Calculated properties

bare TiN(100), reaction [C4H7O]* + Mo(CO)6 → [C4H7O]Mo(CO)5* + CO at a full inhibitor layer of butanal (bound by butanal → C4H7O* + ½ H2; 5.6 per nm²), less one molecule per cell,, 1.78 nm² cell by r2SCAN+rVV10 (remark: not checked against measurements) -> energy change of reaction from isolated reactants to adsorbed products 1.23 eV, ΔE, separated reactants → separated products 1.34 eV
OH-terminated amorphous HfO₂ (6.7 OH nm⁻²), reaction O-H* + Y(MeCp)3 → O-Y(MeCp)2* + MeCpH (Y(MeCp)3 = tris(methylcyclopentadienyl)yttrium) at a full inhibitor layer of (dimethylamino)trimethylsilane (bound by SiMe3(NMe2) + H* → SiC3H9* + C2H7N; 2.5 per nm²), 1.19 nm² periodic slab model by HSE06-D3(BJ)//r2SCAN+rVV10 (remark: not checked against measurements; a surface atom is drawn up, over an unknown barrier; an unconfirmed saddle; one patch of a glass that a learned potential made) -> transition-state energy relative to the separated reactants 1.70 eV, Ea from the adsorbed state 2.71 eV, transition-state energy difference between the inhibited and uninhibited surfaces (inhibited − uninhibited, each at its best site) 2.74 eV